First-principles data

a mean-field microkinetic model on r²SCAN+rVV10//rev-vdW-DF2 (worse than guessing on published processes) run on thermal ALD cycle Nb(CH3O)5 → purge → SiH2Cl2 → purge for NbSi2 on the Si-terminated (10-12) surface of NbSi2, doses: 10 Pa for 2 s then 100 Pa for 10 s, with 5 s purges (remark: this model missed its lab check; growth from the precursor alone may be false; the model has no sink for the precursor's carbon, so any that stays limits growth; saturation is unsure, as dense layers rebuild the surface; no growth of NbSi2, with solid SiO2 favoured; that may be false, as this functional puts deposition too far uphill) finished: net Nb growth per cycle (300 °C) = 0.00 atoms/nm², net Si growth per cycle (300 °C) = 0.00 atoms/nm², net Nb growth per cycle (400 °C) = 0.00 atoms/nm², net Si growth per cycle (400 °C) = 0.00 atoms/nm²